DFT results

According to GGA-PBE, a freestanding sheet of lead(II) oxide (-3% in-plane uniaxial strain perpendicular to the shortest lattice vector) has an E$_{vac}$ − E$_{VBM}$ of 4.53 eV.